Calculated properties

## bare α-quartz SiO2(0001), closed by siloxane bridges, band of the umbrella of CH3 bonded to N (mixed with the antisymmetric deformation of CH3 bonded to N; 2 modes per cell) at the reacting site after the step SiMe3(NMe2) → SiMe3* + NMe2*, 1.4 nm² cell
r²SCAN+rVV10 results
remark: such values missed their lab check in r2SCAN+rVV10; the product may have lower forms
ν̃_harm of the band's lowest-wavenumber component: 1433 1/cm
harmonic wave number of the uppermost mode in the band: 1464 1/cm